At the rev-vdW-DF2 level, NO(ads) on Ru(0001) with an initial EtCp coverage of 1.9 per nm² (1.59 nm² cell) shows a shortest interfacial N–Ru bond, adsorbate N to surface Ru of 2.02 angstrom and an internal N-O bond length of the adsorbate of 1.25 angstrom.